First-principles data

H-covered Si(001)-2×1, band of the bend of SiH bonded to three Si (the higher in wavenumber of 2 such; one mode per cell) at the reacting site after the step BH3(g) + H* → BH2* + H2(g) (at a surface Ge atom next to Si), 2.4 nm² cell | rev-vdW-DF2 (remark: not checked against measurements; the product may have lower forms) | infrared intensity per cell for polarization perpendicular to the surface 0.2 km/mol